Crystal; System; Functional; Remark; Nuclear quadrupole coupling constant C_Q of ¹⁷O [MHz]
amorphous InGaZnO₄ (a-InGaZnO₄); "O atom (bonded to 2 In and 1 Ga; 3.71 Å from the defect) at an O vacancy holding two H (charge +2; as one H on metal and a hydroxyl; the missing O was bonded to 2 In, 1 Ga and 1 Zn; nearest metals In at 2.0 Å, Zn at 2.1 Å, Ga at 2.3 Å, In at 2.8 Å and Zn at 3.2 Å)"; LAK on r²SCAN geometries; "such values missed their lab check; a learned potential made the glass"; 5.01